Computed values

rock-salt niobium carbide (Fm-3m, No. 225) | TASK (remark: not checked against measurements) | ballistic conductance per area (across the (001) plane) 0.919 ×10¹⁵ S/m² | ballistic conductance per area (across the (110) plane) 1.05 ×10¹⁵ S/m² | ballistic conductance per area (across the (111) plane) 1.11 ×10¹⁵ S/m² | ballistic conductance per area (mean over all planes) 1.05 ×10¹⁵ S/m²
a Si dangling bond (backed by two Si and one O) near the interface of La-doped HfO2/SiO2 on Si(001), 0.4 Å into the Si from interface 4, the lower (001) face of Si against SiO2, total charge 0, reaction: Si• + H2 → Si-H + H | LC-ωPBE (remark: one path at one site in one model; the released atom ends up bonded, not free; the same calculation in HSE06 missed its lab check) | forward barrier 1.03 eV | reverse barrier 1.74 eV | reaction energy (final less initial state) -0.71 eV
amorphous Ga2O3, Ga atom (neighbours O at 1.80, 1.82, 1.84 and 1.85 Å; nearest metal Ga at 2.83 Å; 2.65 Å from the defect) at interstitial H (charge 0; as H on metal; nearest metals Ga at 1.8 Å, Ga at 2.2 Å, Ga at 2.6 Å, Ga at 2.8 Å and Ga at 3.4 Å) | r2SCAN meta-GGA (remark: a learned potential made the glass; this form is never the stable one in HSE06) | net s spin on the atom (in its PAW sphere) -0.001 electrons | net p spin on the atom (in its PAW sphere) -0.002 electrons | net d spin on the atom (in its PAW sphere) 0.000 electrons
non-crystalline Al2O3 carrying 7.2 OH per nm² of surface, surface O atom (bonded to H and Al, and to B of the adsorbate; 0.1 Å below the adsorbate-free surface's top heavy atom) beside intact adsorbed BCl3, adsorbed at a surface density of 0.90 × 10¹⁴ per cm² | PBEsol ΔSCF on r²SCAN+rVV10 geometries (remark: its lab check passed, but had no case like this; one small patch, and a learned potential made the glass; the surface is metastable, as it has a lower form; a bond of the surface opens) | core-level O 1s binding energy (from the vacuum level of the adsorbate-free surface, calibrated to one measured line) 538.75 eV | core-level O 1s binding-energy shift (relative to the substrate's own line) 2.71 eV
dissociation of adsorbed TiF2 into TiF* and F* on Al-terminated Al3Ti(110) | harmonic transition-state theory on rev-vdW-DF2 (remark: this method missed its lab check on barriers) | log10 of the forward rate constant in s⁻¹ (200 °C) 2.4 | log10 of the forward rate constant in s⁻¹ (300 °C) 4.4 | log10 of the forward rate constant in s⁻¹ (400 °C) 5.8 | log10 of the backward rate constant in s⁻¹ (300 °C, per site at unit coverages) 9.6
wurtzite-structure AlN containing 8.33 at.% calcium and 8.33 at.% titanium relative to total cations, (0001) growth plane, +2% biaxial strain, one quasi-random Al40Ca4Ti4N48 simulation cell, free of domain walls | r2SCAN meta-GGA (remark: the same calculation in r2SCAN+rVV10 missed its lab check) | piezoelectric constant d33,f of a clamped film (along its normal) 8.48 pm/V
gaseous AlF3(NHMe2)⁻, doublet, in loosely held pieces, anion of: (dimethylamine)trifluoroaluminium | ωB97X-D3(BJ) (remark: the ion is at best metastable) | shortest Al-F distance 1.705 Å | Al-N distance 3.857 Å
dissociation of adsorbed CH3CH2CH2CH3 into CH3CH2CH2CH2* and H* on Si-terminated t-WSi2(112) (tetragonal) | r²SCAN+rVV10//rev-vdW-DF2 (remark: the same calculation in rev-vdW-DF2 missed its lab check) | activation barrier from the adsorbed reactant 1.30 eV | energy of the transition state relative to the gas-phase reactant 0.89 eV
tetragonal (P42/nmc) HfO2 with Y on 12.5% of the cation sites and compensating vacancies on 3.12% of the O sites, with the dopants clustered on neighbouring sites, stress-free, Hf28Y4O62 cell | DFT (PBEsol) (remark: the same calculation in r2SCAN+rVV10 missed its lab check; the tetragonal cell is distorted, and is tetragonal only on average; the cell is held, and may deform if free; linear only in small fields; functionals disagree widely) | mean static permittivity (at fixed strain) 31.8 | lowest principal static permittivity (at fixed strain) 21.1 | middle principal static permittivity (at fixed strain) 33.2 | highest principal static permittivity (at fixed strain) 41.1
gaseous SnMeI3, name: triiodo(methyl)tin | r²SCAN-D4//ωB97X-D3(BJ) (remark: not checked against measurements) | vertical ionization energy 8.82 eV | adiabatic ionization energy 8.77 eV | adiabatic electron affinity 2.35 eV
an O vacancy in amorphous Ga-Zn oxide (Ga:Zn = 1:2), 156-atom sample no. 7 | HISS (remark: a learned potential made the glass; not checked against measurements; corrected for the glass's own relaxation) | long-range migration barrier from the deepest site (charge +2) 1.69 eV
hydroxylated hexagonal La2O3(0001), with 10.0 OH per nm², surface O atom (bonded to 5 La; 3.2 Å below the surface's top heavy atom; one of 4 alike) | PBEsol ΔSCF on r²SCAN+rVV10 geometries (remark: its lab check passed, but had no case like this; one of several forms of this termination; the surface is metastable, as it has a lower form; the substrate's O line converged slowly; a little less sure, as it converged slowly) | core-level O 1s binding-energy shift (relative to the substrate's own line) -0.18 eV
gas-phase negative ion formation via e⁻ + OCH2CF3 → CF3CH2⁻ + O, parent molecule: 2,2,2-trifluoroethoxyl radical | r²SCAN-D4//ωB97X-D3(BJ) (remark: not checked against measurements) | thermochemical threshold energy at 0 K 2.60 eV
layered hexagonal (held flat) GaN with B on 4.17% of the cation sites, clamped to the wurtzite phase's (0001) plane at -3% biaxial strain, one quasi-random Ga46B2N48 cell | HSE06 on r²SCAN+rVV10 geometries (remark: this method missed its lab check) | calculated band gap (counting any defect levels) 2.93 eV
a free-standing (111) film of 5 cation layers cut from polar orthorhombic (Pca21) HfO2, polar axis c, with 4 H2O taken up on each face and 1 × (H⁺ taken off on the positive face and H⁺ added on the negative face) per 45 Å² cell | r²SCAN+rVV10 (remark: not checked against measurements) | mean bond length of O bound to 3 cations (at the polarization's positive face) 2.12 Å | mean Bader charge of O bound to 3 cations (at the polarization's positive face) -1.31 e | mean bond length of O bound to 4 cations (at the polarization's positive face) 2.16 Å | mean Bader charge of O bound to 4 cations (at the polarization's positive face) -1.33 e | mean bond length of OH bound to 1 cation (at the polarization's positive face) 2.10 Å | mean Bader charge of OH bound to 1 cation (at the polarization's positive face) -0.68 e
4H-silicon carbide, iron-for-silicon substitution, 4H polytype, charge -1, spin 5/2, on the hexagonal site of Si, about C3v symmetry, nucleus: C with 3 Si at 1.84 to 1.85 Å and 1 Fe at 2.01 Å, 2.01 Å from the atom with the most spin | HSE06 hybrid DFT | isotropic ¹³C hyperfine coupling a 4.26 MHz | axial ¹³C hyperfine coupling b (A∥ = a + 2b) 2.47 MHz | net spin on the atom (in its Voronoi cell) 0.131 electrons | net s spin on the atom (in its PAW sphere) 0.004 electrons | net p spin on the atom (in its PAW sphere) 0.052 electrons